Computed values

compound	system	method	remark	mean bond length from W to F [Å]	mean bond length from W to hydroxide [Å]	number of hydrogen bonds donated to the outer waters	number of hydrogen bonds accepted from the outer waters
monoanion [WF5(OH)]⁻ in water solution	doublet state, octahedral geometry	B3LYP-D4/C-PCM with 12 explicit outer waters	a species often fell apart among outer waters	1.932	1.906	1	6